First-principles data

1. CaLaZnCu [P3m1]: PBEsol bulk modulus 49 GPa
2. VMoCu2Al2 [P4mm]: PBEsol volume 13.5 Å³ per atom
3. Al2CTe [No. 122]: PBEsol elastic Debye temperature 434.7 K
4. CuRh2Zn [No. 119], fixed IrRh2Zn cell: r2SCAN net magnetic moment 0.28 μB per atom